First-principles data

1. monoclinic La₂AgF₈ in C2/m, #12: WC (remark: doubtful: it includes the strain energy of another functional's geometry) ΔHf -3.3 eV per atom
2. tetragonal Ta₅Mo₄Ni in P4/mmm, #123: BEEF-vdW (remark: doubtful: it includes the strain energy of another functional's geometry) ΔHf -0.2 eV per atom
3. monoclinic Pb₄SnSe₄Te in Cm, #8: MACE-MPA-0 (machine-learned potential) ΔHf -0.5 eV per atom
4. orthorhombic Na₂FeBr₄ in Cmmm, #65: r2SCAN+rVV10 ΔHf -1.5 eV per atom
5. CuCo2As2O8 in P-1: DFT-r2SCAN ΔHf -1.2 eV per atom
6. PbTe3 in P4/nmm: optPBE-vdW ΔHf -0.1 eV per atom
7. monoclinic Cs₂Sr₂STe₂ in C2/m, #12: DFT (LDA) (remark: doubtful: it includes the strain energy of another functional's geometry) ΔHf -1.4 eV per atom
8. tetragonal TiVW in P4/nmm, #129: PET-OMAD-S (machine-learned potential) ΔHf 0.0 eV per atom
9. RuCu2Al3 in P4/mmm: BEEF-vdW (remark: doubtful: it includes the strain energy of another functional's geometry) ΔHf -0.4 eV per atom
10. monoclinic Zr₂Ti₂C₃ in C2/m, #12: DFT-PBEsol ΔHf -0.9 eV per atom
11. rhombohedral VP₂S₆ in R3, #146: r2SCAN+rVV10 ΔHf -0.6 eV per atom
12. triclinic V₂SeS₃N₆Cl₄ in P1, #1: PET-OMat-S+D3(BJ) (machine-learned potential) ΔHf -0.4 eV per atom
13. orthorhombic Nb₄BC in Fdd2, #43: SG4 (remark: doubtful: it includes the strain energy of another functional's geometry) ΔHf -0.4 eV per atom
14. Cs2NH5 in Cm: PET-MAD-S 1.6 (machine-learned potential) ΔHf -0.3 eV per atom
15. tetragonal ZrCd in P4/nmm, #129: DFT-r2SCAN ΔHf -0.1 eV per atom
16. orthorhombic LaAt₃ in Cmcm, #63: r2SCAN+D3(BJ) ΔHf -1.8 eV per atom